| compound | symmetry | method | result |
|---|---|---|---|
| orthorhombic K2AuNbO4 | Amm2 | HSE | computed minimum direct band gap 3.35 eV; computed band-gap energy (incl. SOC) 2.91 eV |
| orthorhombic AgPbScS3 | Imm2 | r²SCAN | computed minimum direct band gap 1.70 eV |